First-principles data

SnTe [P63/mmc, No. 194], initially wurtzite; r²SCAN; energy relative to the rocksalt structure 151.4 meV/atom
cinnabar-type CdTe [P3221]; PBE+D4; energy relative to the rocksalt structure -20.08 meV/atom
GeSe [Ibam]; PET-OMAD-S (machine-learned potential) (remark: doubtful: it includes the strain energy of another functional's geometry); energy relative to the rocksalt structure 91.66 meV/atom
B1 PbSe, relaxed from Pnma; r2SCAN+rVV10 (remark: doubtful: it includes the strain energy of another functional's geometry); energy relative to the rocksalt structure 2.18 meV/atom
ScAs [P63/mmc], started as wurtzite; GGA-PBE (remark: doubtful: it includes the strain energy of another functional's geometry); energy relative to the rocksalt structure 208.7 meV/atom
B4 MgS, relaxed from Cmc2_1; TPSS (remark: doubtful: it includes the strain energy of another functional's geometry); energy relative to the rocksalt structure 66.99 meV/atom
NaCl [F-43m, No. 216]; PET-OMat-S+D3(BJ) (machine-learned potential); energy relative to the rocksalt structure 129.2 meV/atom
rock-salt AgCl [Fm-3m], started as P21/m; GFN1-xTB (tight binding); energy relative to the rocksalt structure 0.02 meV/atom
wurtzite AlSb, relaxed from Cmc2_1; GGA-PBE; energy relative to the rocksalt structure -207.2 meV/atom
KBr [P63/mmc, No. 194]; WC (remark: doubtful: it includes the strain energy of another functional's geometry); energy relative to the rocksalt structure 52.05 meV/atom
2H-AlN; PET-MAD-S 1.6 (machine-learned potential); energy relative to the rocksalt structure -157.6 meV/atom
gamma-GeTe [Pnma, No. 62]; LDA (remark: doubtful); energy relative to the rocksalt structure 0.22 meV/atom